Calculated properties

Calculations on SnCuAuMg (No. 216) with r2SCAN meta-GGA yield a density of states within about 0.2 eV of the Fermi energy of 0.275 states/eV per atom, a mean Fermi speed of 9.838 10⁵ m/s, a direction-averaged Drude plasma frequency of 6.241 eV and a bulk resistivity × MFP, directional mean of 13.48 10⁻¹⁶ Ω m².

With DFT (PBEsol), we obtain for AgAl5 (Pmmm) a density of states within about 0.2 eV of the Fermi energy of 0.371 states/eV per atom, a polycrystalline shear modulus in the Voigt-Reuss-Hill approximation of 24.78 GPa, a Young's modulus E in the Hill approximation of 67.97 GPa, a Voigt-Reuss-Hill Poisson ratio ν_VRH of 0.371, a longitudinal wave velocity of the polycrystalline aggregate of 5.420 km s⁻¹ and a v_t (polycrystal) of 2.450 km s⁻¹.

Calculations on SnIrNiMn (No. 47) with DFT (PBEsol) yield a density of states within about 0.2 eV of the Fermi energy of 0.499 states/eV per atom, a mean Fermi speed of 3.558 10⁵ m/s, a spin polarization P close to the Fermi level of -36.15 %, a polycrystalline shear modulus in the Voigt-Reuss-Hill approximation of 83.76 GPa, a Young's modulus E in the Hill approximation of 219.3 GPa and a maximum site-projected spin moment of 3.513 μB.

With HISS, we obtain for CrGe4 (No. 229) a density of states within about 0.2 eV of the Fermi energy of 0.356 states/eV per atom, a spin polarization P close to the Fermi level of 41.22 % and a maximum site-projected spin moment of 3.050 μB.